DFT results

At the r2SCAN+rVV10 shifted to the HSE06 gap level, Sc$_3$SeBr$_4$Cl$_3$ in P3m1 shows a n(E ⊥ c) at 589 nm of 2.17 and a RI at 589 nm (along c) of 2.05.